SnCuZr (No. 187) / PBEsol / elastic constant C33: 167.0 GPa / elastic constant C44: 76.69 GPa / highest zone-centre vibration of the computed cell: 223.5 cm⁻¹ / Drude plasma energy (mean over directions): 1.746 eV / Drude plasma energy (in the basal plane): 1.609 eV / Drude plasma energy (along c): 1.993 eV
Pd$_2$Sc (No. 70) / BEEF-vdW / volume: 17.2 Å³ per atom
HgMgS$_2$ (No. 166) / HSE06 / lowest optical phonon at the zone centre (negative if imaginary): 84.15 cm⁻¹
Ta$_6$VTi (No. 123) / PBEsol / density of states within about 0.2 eV of the Fermi level: 1.592 states/eV per atom / shear modulus (Hill average): 53.11 GPa / Young's modulus (Hill average): 145.8 GPa / elastic constant C11: 268.2 GPa / elastic constant C12: 150.0 GPa / elastic constant C13: 155.9 GPa
beta1-AlCu$_3$ (No. 225) / r2SCAN / lattice constant a: 5.783 Å / density: 7.473 g/cm³ / mean distance to the nearest neighbour: 2.504 Å / shortest distance from Cu to another atom: 2.504 Å [experiment: a = 5.84 Å (β1, BiF3 type, listed for 300-600 C)]
Y2Zr2Ag (I4/mmm) / HSE06 / density of states within about 0.2 eV of the Fermi level: 1.083 states/eV per atom
Sc$_4$C$_2$SbP (No. 187) / PBEsol (remark: without LO-TO splitting) / top optical phonon: 546 cm⁻¹
Ta$_2$O$_5$ (No. 59), +1.6% (100) biaxial strain / DD-r2SCANH / calculated band gap: 4.84 eV [experiment: unstrained Ta2O5 (phase not stated): band gap 3.9 eV]
WCaSe$_4$ (No. 88) / PBEsol / elastic Debye temperature: 149.2 K
MnV2S6 (C2/m) / MVS / net moment: 0.48 μB per atom
Au3NbSe3Te (R3m) / LDA / volume: 26.4 Å³ per atom
TiBaAs$_2$O$_8$ (No. 147) / r2SCAN / volume: 14.4 Å³ per atom